First-principles data

formula & case & method & remark & result \\
\hline
α-cristobalite SiO$_2$(101) surface with 4.9 single silanol groups/nm² & reaction Sn-O-H* + GaMe3 → Sn-O-GaMe2* + CH4 (next cycle's ligand exchange; following O-H* + SnCl4 → O-SnCl3* + HCl and then O-SnCl3* + H2O → O-SnCl2(OH)* + HCl and then O-SnCl2(OH)* + H2O → O-SnCl(OH)2* + HCl and then O-SnCl(OH)2* + H2O → O-Sn(OH)3* + HCl; the grafted Sn is bonded to one O and one OH of the surface), 1.63 nm² supercell & rev-vdW-DF2//r2SCAN+rVV10 & r2SCAN+rVV10 missed its lab check on barriers; the starting surface has a lower form & E$_{act}$ (adsorbed reactants → TS) 0.64 eV; transition-state energy relative to the separated reactants -0.17 eV; E$_a$,rev (from adsorbed products) 1.60 eV; overall activation energy (maximum energy increase from any state to any later state, including desorption) 0.64 eV \\
H-covered Ge(111) & reaction Si2Cl6(g) + H* → SiCl3* + SiHCl3(g) (exchange with a surface group; the two bonds swap partners) at a surface Ge atom, 1.25 nm² cell & r2SCAN+rVV10 & not checked against measurements & barrier height referenced to the adsorbed state 2.15 eV; transition-state energy relative to the separated reactants 1.83 eV; activation energy of the reverse reaction starting from the adsorbed products 2.74 eV; overall activation energy, largest rise from any state to a later one, with desorption included 2.15 eV \\
clean adatom-covered Si(111)-(2×2) surface & reaction GeH3Cl(g) → GeH3* + Cl* (dissociative adsorption; GeH3 goes to the Si rest atom and Cl to the Si adatom) at an adatom and the nearest rest atom (bare Si and bare Si), 1.54 nm² surface cell & RPBE//r2SCAN+rVV10 & r2SCAN+rVV10 missed its lab check on barriers & barrier height referenced to the adsorbed state 0.58 eV; transition-state energy relative to the separated reactants 0.67 eV; reverse reaction barrier 2.48 eV; effective energy barrier (largest climb from any state to any later state on the path) 0.67 eV \\
β-Si$_3$N$_4$(0001) surface with 6.0 NH$_2$/nm² and 6.0 NH/nm² & reaction N-H* + VO(OiPr)3 → N-VO(OiPr)2* + iPrOH (first ligand exchange), 1.50 nm² surface cell & r2SCAN+rVV10 & this method missed its lab check on barriers & barrier height referenced to the adsorbed state 1.05 eV; transition-state energy relative to the separated reactants 0.15 eV; activation energy of the reverse reaction starting from the adsorbed products 0.71 eV; overall activation energy, largest rise from any state to a later one, with desorption included 1.05 eV \\